## monoclinic Nb1 Si6 Ta1 Zr1 in P2
PW91 results
calculated electronic band gap: 0.00 eV

## orthorhombic ordered Ga0.5Al0.5Sb in Pmc2_1, under +5.4% shear between [100] and [010]
MS2 results
calculated electronic band gap: 0.53 eV

## rhombohedral Al1 B5 N6 in R3, +2% [0001] uniaxial strain
GLLB-SC results
calculated electronic band gap: 7.91 eV

## cubic Cl3 Cs1 Tl1 in Fm-3m
HSE06@PBE results
calculated electronic band gap: 1.67 eV
experiment: Cl3 Cs1 Tl1 (perovskite): optical gap 2.5 eV (approximate)